Formula & Case & Functional & Remark & Result \\
\hline
N vacancy near the interface of pseudomorphic Al0.5Ga0.5N on GaN(0001) & GaN (000-1) N-face against Al0.5Ga0.5N, interface 2, 6.1 Å into GaN, site bonded to 4 Ga & HSE06 & one site in one model; this method missed its lab check & vertical charge transition level above the GaN VBM (charge +1 → 0) 3.73 eV; reorganization energy in the final charge state, q = +1 → 0 0.63 eV; vertical charge transition level above the GaN VBM (charge 0 → +1) 2.29 eV; reorganization energy in the final charge state, q = 0 → +1 0.81 eV; configuration coordinate displacement ΔQ for the +1/0 transition 3.2 amu^½ Å \\
an N vacancy near the interface of Al2SiO5 on GaN(0001) & 6.1 Å into the GaN from interface 2, the N face, (000-1), of GaN against Al2SiO5, at a site bonded to 4 Ga & HSE06 & one site in one model; one charge is only metastable; this method missed its lab check; includes rebonding & vertical charge transition level above the GaN VBM (charge +1 → 0) 3.98 eV; reorganization energy in the final charge state, q = +1 → 0 0.60 eV; vertical charge transition level above the GaN VBM (charge 0 → +1) 2.30 eV; reorganization energy in the final charge state, q = 0 → +1 1.09 eV; configuration coordinate displacement ΔQ for the +1/0 transition 9.0 amu^½ Å \\
Al vacancy near the interface of pseudomorphic Al0.25Ga0.75N on GaN(0001) & d = 4.2 Å from interface 1 into Al0.25Ga0.75N, the Ga face (0001) of GaN against Al0.25Ga0.75N, 4-fold N coordination & HSE06 & one site in one model; this method missed its lab check & vertical charge transition level above the GaN VBM (charge 0 → -1) 2.04 eV; reorganization energy in the final charge state, q = 0 → -1 0.60 eV; vertical charge transition level above the GaN VBM (charge -1 → 0) 0.93 eV; reorganization energy in the final charge state, q = -1 → 0 0.51 eV; configuration coordinate displacement ΔQ for the 0/-1 transition 2.0 amu^½ Å \\
interstitial H near the SiO2/GaN(1-100) interface & depth of 4.6 Å in amorphous SiO2 from interface 1, 1 O neighbor(s) in charge state +1, 1 Si neighbor(s) in charge state -1 & HSE06 & one site in one model; a metastable level; its depth differs with its charge; this method missed its lab check; includes rebonding & vertical charge transition level above the GaN VBM (charge -1 → 0) 0.18 eV; reorganization energy in the final charge state, q = -1 → 0 2.50 eV; configuration coordinate displacement ΔQ for the 0/-1 transition 9.2 amu^½ Å \\
Ga at the Al site near the GaN(0001) interface with Al2O3 on top & Al2O3/GaN interface #1 (Ga-polar, (0001)), 4.8 Å on the amorphous Al2O3 side, bonded to 4 O & HSE06 & one site in one model; one charge is only metastable; the glass itself may hold the carrier; this method missed its lab check; includes rebonding & vertical charge transition level above the GaN VBM (charge -1 → 0) 1.51 eV; reorganization energy in the final charge state, q = -1 → 0 2.39 eV; configuration coordinate displacement ΔQ for the 0/-1 transition 6.0 amu^½ Å \\